First-principles data

TASK run on urea phase IV (CH4N2O), at 0.5 gigapascals (remark: doubtful) finished: mean electron effective mass = 3.73 m_e
PBEsol run on InGa3Se4Te2 [Cm] finished: mean electron effective mass = 0.10 m_e
HSE06 run on beryllium zinc telluride Be4ZnTe5 [I-4m2] finished: mean electron effective mass = 0.39 m_e
r2SCAN run on Sr2CaNP [Imma] finished: mean electron effective mass = 0.27 m_e
HSE06 run on NaSrSbCl6 [P312], at the lattice parameters of NaCaSbCl6 (remark: doubtful) finished: mean electron effective mass = 1.50 m_e
PBEsol run on InScAl2N4 [P3m1] finished: mean electron effective mass = 0.28 m_e
rev-vdW-DF2 run on GeSnSeTe [P63mc] (remark: doubtful: the gap is so narrow that the bands may be inverted) finished: mean electron effective mass = 0.29 m_e
mBJ run on NaAgTlAlS4 [I-4] finished: mean electron effective mass = 0.56 m_e
mBEEF run on strontium hafnium sulfide Sr2HfS4 [Pbam] finished: mean electron effective mass = 0.66 m_e
r2SCAN run on silver gold mercury oxide Ag3AuHg2O8 [P-1], -2% [100] uniaxial strain (remark: doubtful) finished: mean electron effective mass = 1.79 m_e
PBEsol run on TeSe3O [P1], (001) biaxial strain, ε = +3% finished: mean electron effective mass = 0.65 m_e
r2SCAN run on indium tungsten oxide In6WO12 [R-3], +2.4% [0001] uniaxial strain finished: mean electron effective mass = 0.26 m_e
LDA run on NaCN [R3m] finished: mean electron effective mass = 1.10 m_e
HSE06 run on potassium thallium gold iodide KTlAu2I4 [I222], (010) biaxial strain, ε = -1.2% finished: mean electron effective mass = 0.76 m_e
HSE06+D3 run on HgO [P3221], +2% uniaxial strain along [11-20] (remark: doubtful: two programs disagree under rev-vdW-DF2) finished: mean electron effective mass = 1.20 m_e
r2SCAN run on C6H3I3 [P212121], at 6 gigapascals finished: mean electron effective mass = 0.99 m_e
r²SCAN+rVV10 run on MoSeTe [Cm], (100) biaxial strain, ε = -0.5% (remark: doubtful) finished: mean electron effective mass = 0.77 m_e
PBEsol run on rubidium potassium zirconium chloride RbKZrCl6 [I-4] (remark: doubtful) finished: mean electron effective mass = 2.17 m_e
rVV10 run on C6H18Si2Se [C2/c] finished: mean electron effective mass = 0.49 m_e
GLLB-SC run on SrPtP6 [C2/m] finished: mean electron effective mass = 0.48 m_e
GFN1-xTB (tight binding) run on h-BN [P63/mmc], biaxially strained by -4.5% in the (0001) plane, cell otherwise fixed finished: mean electron effective mass = 0.67 m_e
r²SCAN+rVV10 run on K2LiMnH6 [P-3m1] finished: mean electron effective mass = 1.41 m_e
optB86b-vdW+U run on Cu2InAlSSe3 [P1] finished: mean electron effective mass = 0.13 m_e
TASK run on Be2GeSiSb4 [I-4] finished: mean electron effective mass = 0.27 m_e